Compound, Method, Result
fluorite-type CoSi2(111)–Sn(100) interface, r2SCAN+rVV10, work of separation 1.79 J/m²; contact angle 0 degrees; spacing 2.18 Å
film of orthorhombic GeF2(011) on cubic InSb(110), r2SCAN+rVV10, work of separation 0.22 J/m²; shortest distance across 2.35 Å; interface dipole -0.03 eV